Formula; Symmetry; Case; Method; Remark; Result; experiment
ZrMn2Co2Cu; Imm2; -; DFT (LDA); "not the ground state; doubtful: it includes the strain energy of another functional's geometry"; formation energy -0.09 eV atom⁻¹; -
BaLa₂ZnSe₅; I4/mcm, No. 140; -; PET-MAD-S 1.6 (machine-learned potential); -; lowest q = 0 optical phonon frequency ν_opt (minus sign if imaginary) 44.58 cm^-1; -
Sr₄MgZnAl₂In₄; P1, No. 1; -; PBEsol+D3(BJ); -; density of states N(E) averaged over approximately EF ± 0.4 eV 0.434 states/eV per atom; -
ZnHgS2; P3m1; -; DFT-r2SCAN; -; cell volume per atom 22.6 Å3/atom; -
carbon dioxide (CO₂); R3̄c, No. 167; under 1 GPa pressure; HSE06+D3(BJ); -; lowest q = 0 optical phonon frequency ν_opt (minus sign if imaginary) 28.17 cm^-1; -
Cs₅AgCl₄; I4/mmm, No. 139; uniaxial strain ∥ [001]: +1.6%; DFT-HSE06; without LO-TO splitting; highest Γ-point phonon frequency 125 cm^-1; -
In4NAs3; Pmm2; -; HSEsol; -; calculated energy gap 0.00 eV; -
RhSn₂; Fm3̄m, No. 225; biaxially strained by -1% in the (001) plane; rev-vdW-DF2; -; lowest q = 0 optical phonon frequency ν_opt (minus sign if imaginary) 128.2 cm^-1; -
MgHgTe₂; P3m1, No. 156; under 2 GPa pressure; SG4; -; calculated energy gap 0.42 eV; -
Be₃Zn₂Te₅; R3m, No. 160; -; r2SCAN+rVV10; -; cell volume per atom 24.7 Å3/atom; -
B₂NP; Pmn2₁, No. 31; uniaxial strain ∥ [010]: -1.5%; DFT-r2SCAN; -; "maximum first-shell N–neighbour separation r_max 1.722 Å; mean lateral strain ε_lat 0.222 %"; -
HfTiSi; P4/nmm; -; PET-OMat-S (machine-learned potential); -; "Hill-averaged shear modulus GH 56.85 GPa; Hill Young's modulus EH 149.3 GPa; relative total energy (P6̄2m phase taken as zero) 5.10 meV per atom; ν (Hill average) 0.313"; -
boron monoselenide (BSe); R3̄m, No. 166; under 1.5 GPa pressure; PET-OMAD-S+D3(BJ) (machine-learned potential); -; cell volume per atom 14.7 Å3/atom; -
Bi₂Si₂O₇; C2/m, No. 12; under 12 GPa pressure; r2SCAN+D3(BJ)-ATM; -; cell volume per atom 11.8 Å3/atom; -
K₂AlGaSe₄; I4̄, No. 82; -; DFT-r2SCAN; -; electron effective mass m* 0.31 m_e; -
Mo₃WO₁₂; P1, No. 1; biaxially strained by -3% in the (001) plane; DFT-HSE06; -; cell volume per atom 13.3 Å3/atom; -
Ga₃AsSb₂; P3m1, No. 156; keeping the Al₃AsSb₂ lattice; MGGAC; -; calculated smallest direct gap 0.410 eV; -
Nb₃VO₁₀; Pm, No. 6; -; MACE-MPA-0+D3(BJ) (machine-learned potential); doubtful: the cell and its end members may not have kept one structure; formation energy referenced to the Pmmn phases of V₂O₅ and Nb₂O₅ 6.604 meV per atom; -
wurtz-stannite AgCd₂GaSe₄; -; -; r2SCAN+D4; -; mh* (harmonic average over directions) 0.293 m_e; -
sodium tin bromide (NaSnBr₃); Cmc2₁, No. 36; biaxially strained by +1% in the (010) plane; LC-ωPBE; -; calculated energy gap 7.36 eV; -
GeSbSe₃; R3m, No. 160; keeping the GeSbTe₃ lattice; DFT (LDA); -; density of states N(E) averaged over approximately EF ± 0.2 eV 0.828 states/eV per atom; -
NbPtNi₄; F4̄3m, No. 216; -; DFT-HSE06; -; lowest q = 0 optical phonon frequency ν_opt (minus sign if imaginary) 134.4 cm^-1; -
Sr₄PtAu; P4/mmm, No. 123; -; DFT-PBEsol; -; formation energy -0.54 eV atom⁻¹; -
Y₃Zr; Pm3̄m, No. 221; -; DFT-r2SCAN; -; room-temperature resistivity 71.2 μΩ cm; -
Mo₂Ge; P3̄1m, No. 162; -; DFT-r2SCAN; -; formation energy 0.40 eV atom⁻¹; -
BaP₂B₂O₇; R3̄m, No. 166; -; DFT-r2SCAN; without LO-TO splitting; highest Γ-point phonon frequency 1354 cm^-1; -
3R-molybdenum disulfide; R3m, No. 160; -; HSE06+D3; -; calculated smallest direct gap 2.290 eV; -
Ga₆P₂As₃Sb; P4̄m2, No. 115; biaxially strained by +3% in the (001) plane; DFT (LDA); -; cell volume per atom 22.9 Å3/atom; -
NaLi3Sr2S4; Cm; on the lattice of NaLi3Sr2Se4; DD-RSH-CAM; -; calculated smallest direct gap 5.003 eV; -
C40 VSi2; P6222; +2.4% uniaxial strain along [11-20]; DFT-HSE06; -; calculated energy gap 0.00 eV; unstrained VSi2 (P6222): band gap 0 eV (a metal, no gap)
K₂Li₂SnTe₄; Fmm2, No. 42; biaxially strained by +1.2% in the (001) plane; DFT-HSE06; -; calculated smallest direct gap 2.007 eV; -
Ga₄N₃As; P3m1, No. 156; uniaxial strain ∥ [11̄00]: -3%; DFT-r2SCAN; -; "a-axis length 3.295 Å; unit-cell edge length c 11.35 Å; density ρ 6.045 g cm⁻³; nearest-neighbor distance averaged over all atoms 2.002 Å; distance from arsenic to the closest atom in its first coordination shell 2.294 Å; maximum first-shell As–neighbour separation r_max 2.473 Å"; -